With RPBE//rev-vdW-DF2, we obtain for Rh(cyclo-CCHCHCHCH)(CO)2* → Rh(CO)2* + cyclo-CCHCHCHCH* on Rh(100) (remark: an adsorbate's ring lies on the surface, and has nearly left its metal) an activation barrier relative to the adsorbed reactant of 0.62 eV.
Calculations on the elementary step C2H5* → C2H4* + H* at the Al/Ru-terminated (110) surface of RuAl with r2SCAN+rVV10//rev-vdW-DF2 (remark: the same calculation in rev-vdW-DF2 missed its lab check; the slab's lower magnetic state isn't used) yield an activation barrier relative to the adsorbed reactant of 0.11 eV.
Calculations on the bond scission of adsorbed CCHCHCO that gives CCHCHC* and O* on iridium (100) with r2SCAN+rVV10//rev-vdW-DF2 (remark: the same calculation in rev-vdW-DF2 missed its lab check) yield an activation barrier relative to the adsorbed reactant of 1.06 eV.
Calculations on the transfer of C2H5 from Al(C2H5)2(Cp)* to the surface, leaving Al(C2H5)(Cp)* and C2H5*, on Al/Ni-terminated NiAl(110) with rev-vdW-DF2 (remark: this method missed its lab check; an adsorbate's ring lies on the surface, and has nearly left its metal) yield an activation barrier relative to the adsorbed reactant of 0.34 eV.
Calculations on the reaction (CH3)2NNH2* → N(CH3)2* + NH2* on Mo(110) precovered with 10.7 O per nm² (1.12 nm² cell) with r2SCAN+rVV10//rev-vdW-DF2 (remark: the same calculation in rev-vdW-DF2 missed its lab check on clean surfaces' barriers; the layer rearranges into a higher form than its reference, and a lower one may exist; the layer has a lower arrangement that the search missed) yield an activation barrier relative to the adsorbed reactant of 0.83 eV.
Calculations on the reaction Hf(MeCp)(NH2)* → Hf(NH2)* + (MeCp)* on Hf/N-terminated HfN(100) with r2SCAN+rVV10//rev-vdW-DF2 (remark: the same calculation in rev-vdW-DF2 missed its lab check) yield an activation barrier relative to the adsorbed reactant of 1.91 eV.
With optB88-vdW//rev-vdW-DF2, we obtain for the reaction Ru(Me-amd)2(CO)2* → Ru(Me-amd)(CO)2* + Me-amd* on Ru(10-15) precovered with 5.9 NH per nm² (1.69 nm² cell, Me-amd: N,N'-dimethylacetamidinate) (remark: the same calculation in rev-vdW-DF2 missed its lab check on clean surfaces' barriers; the layer rearranges into a higher form than its reference, and a lower one may exist; the search may have missed a lower arrangement of the layer) an activation barrier relative to the adsorbed reactant of 0.18 eV, a transition-state level on the energy profile, with the gas-phase reactant as zero of -2.66 eV and a change in transition-state energy from the clean surface, with both energies relative to the gas of 2.81 eV.
With rev-vdW-DF2, we obtain for the fragmentation of surface-bound CoH(PF3)4 into surface-bound CoH(PF3)3 and PF3 on silicon-terminated CoSi2(111) with 16.1 predeposited silicon atoms per square nanometer (supercell area of 1.49 nm²) (remark: this method missed its lab check on clean surfaces' barriers; the barrier may be too high, as the path starts above the reactants' lowest state; the saddle is mainly another motion than the bond's breaking) an activation barrier relative to the adsorbed reactant of 0.95 eV, a transition-state level on the energy profile, with the gas-phase reactant as zero of 0.42 eV and a change in transition-state energy from the clean surface, with both energies relative to the gas of -0.66 eV.
Calculations on the decomposition of SiBr2I* into SiBrI* and Br* over Si/Ti-terminated TiSi2(131) in the C54 phase (lattice constants ordered a < b < c) with RPBE//rev-vdW-DF2 yield an activation barrier relative to the adsorbed reactant of 0.14 eV.